PBEsol on HSE06 geometries predicts that Ga on As's site in zinc-blende GaAs (F-43m) (charge +1, spin 3/2, about Td symmetry, nucleus: As with 4 Ga at 2.45 Å, 6.95 Å from the atom with the most spin, mean of 12 alike) (remark: the ground state is unsure; the isotropic part lacks core polarization; in a test radical the isotropic part was over 25% off the all-electron value) has an isotropic ⁷⁵As hyperfine coupling a of 0.61 MHz and an axial ⁷⁵As hyperfine coupling b (A∥ = a + 2b) of 0.63 MHz.